Calculated properties

Formula & Space group & Method & Mass that the first step gives off as I [%] \\
\hline
GeI$_{2}$Cl$_{2}$ & C2/c, #15 & r2SCAN+rVV10 & 31.9 \\